DFT results

We ran HSE06 + SOC on AlxGa1−xAs (x = 0.4375)/AlAs on AlAs(001) and found that its conduction band offset (AlAs relative to Al0.4375Ga0.5625As) is -0.242 eV, its valence band offset (Al0.4375Ga0.5625As relative to AlAs) is 0.342 eV, its calculated band gap of Al0.4375Ga0.5625As is 1.89 eV and its calculated band gap of AlAs is 1.99 eV.
We ran HSE06 + SOC on AlxGa1−xN (x = 0.25)/GaN on Al0.25Ga0.75N(0001) and found that its conduction band offset (GaN relative to Al0.25Ga0.75N) is -0.284 eV, its calculated band gap of Al0.25Ga0.75N is 3.77 eV and its calculated band gap of GaN is 3.26 eV. As measured, the interface of GaN with Al0.25Ga0.75N has a conduction band offset of 0.36 eV (in size).
When Si1−xGex (x = 0.78125)/Si1−xGex (x = 0.65625) on Si0.34375Ge0.65625(001) is calculated with HSE06 + SOC, the conduction band offset (Si0.34375Ge0.65625 relative to Si0.21875Ge0.78125) is -0.0943 eV, the valence band offset (Si0.21875Ge0.78125 relative to Si0.34375Ge0.65625) is 0.126 eV, the calculated band gap of Si0.21875Ge0.78125 is 0.905 eV and the calculated band gap of Si0.34375Ge0.65625 is 0.937 eV.
When ZnS1−xTex (x = 0.5625)/Cd0.125Mg0.875S0.75Se0.0625Te0.1875 on Zn0.9375Cd0.0625Se(001) is calculated with HSE06 + SOC, the conduction band offset (Cd0.125Mg0.875S0.75Se0.0625Te0.1875 relative to ZnS0.4375Te0.5625) is -0.00686 eV, the valence band offset (ZnS0.4375Te0.5625 relative to Cd0.125Mg0.875S0.75Se0.0625Te0.1875) is 0.801 eV, the calculated band gap of ZnS0.4375Te0.5625 is 1.99 eV and the calculated band gap of Cd0.125Mg0.875S0.75Se0.0625Te0.1875 is 2.79 eV.
We ran HSE06 + SOC on InxGa1−xAs (x = 0.3125)/In0.8125Al0.1875As0.875Sb0.125 on InP(001) and found that its conduction band offset (In0.8125Al0.1875As0.875Sb0.125 relative to In0.3125Ga0.6875As) is 0.0422 eV, its valence band offset (In0.3125Ga0.6875As relative to In0.8125Al0.1875As0.875Sb0.125) is -0.106 eV, its calculated band gap of In0.3125Ga0.6875As is 0.589 eV and its calculated band gap of In0.8125Al0.1875As0.875Sb0.125 is 0.525 eV.
We ran HSE06 + SOC on InxGa1−xP (x = 0.625)/AlAs on GaAs(110) and found that its conduction band offset (AlAs relative to In0.625Ga0.375P) is 0.0533 eV, its valence band offset (In0.625Ga0.375P relative to AlAs) is 0.155 eV, its calculated band gap of In0.625Ga0.375P is 1.76 eV and its calculated band gap of AlAs is 1.97 eV.
When MgS/Hg0.625Mg0.375S on ZnSe(001) is calculated with HSE06 + SOC, the conduction band offset (Hg0.625Mg0.375S relative to MgS) is -1.84 eV, the valence band offset (MgS relative to Hg0.625Mg0.375S) is -1.17 eV, the calculated band gap of MgS is 4.54 eV and the calculated band gap of Hg0.625Mg0.375S is 1.53 eV.
When InxGa1−xAs (x = 0.875)/In0.75Ga0.25As0.5P0.5 on InP(001) is calculated with HSE06 + SOC, the conduction band offset (In0.75Ga0.25As0.5P0.5 relative to In0.875Ga0.125As) is 0.278 eV, the valence band offset (In0.875Ga0.125As relative to In0.75Ga0.25As0.5P0.5) is 0.312 eV, the calculated band gap of In0.875Ga0.125As is 0.369 eV and the calculated band gap of In0.75Ga0.25As0.5P0.5 is 0.960 eV.
When BaxPb1−xSnO3 (x = 0.5)/NaTaO3 on KTa0.75Nb0.25O3(001) is calculated with a dielectric-dependent hybrid + SOC (remark: this method failed a lab check: barrier for electrons), the conduction band offset (NaTaO3 relative to Ba0.5Pb0.5SnO3) is 0.606 eV.
We ran HSE06 + SOC on GaAs/Al0.625Ga0.375As0.1875P0.8125 on GaAs(001) and found that its conduction band offset (Al0.625Ga0.375As0.1875P0.8125 relative to GaAs) is -0.0960 eV, its valence band offset (GaAs relative to Al0.625Ga0.375As0.1875P0.8125) is 0.611 eV, its calculated band gap of GaAs is 1.30 eV and its calculated band gap of Al0.625Ga0.375As0.1875P0.8125 is 1.82 eV.
When Zn0.4375Mg0.5625S/Zn0.5625Mg0.4375S0.5625Se0.4375 on GaAs(001) is calculated with HSE06 + SOC, the conduction band offset (Zn0.5625Mg0.4375S0.5625Se0.4375 relative to Zn0.4375Mg0.5625S) is -0.147 eV, the valence band offset (Zn0.4375Mg0.5625S relative to Zn0.5625Mg0.4375S0.5625Se0.4375) is -0.459 eV, the calculated band gap of Zn0.4375Mg0.5625S is 3.78 eV and the calculated band gap of Zn0.5625Mg0.4375S0.5625Se0.4375 is 3.17 eV.
We ran a dielectric-dependent hybrid + SOC on KxNa1−xTaO3 (x = 0.5)/SrTiO3 on Ba0.5Ca0.5TiO3(001) (remark: this method failed a lab check: barrier for electrons) and found that its conduction band offset (SrTiO3 relative to K0.5Na0.5TaO3) is -0.0675 eV.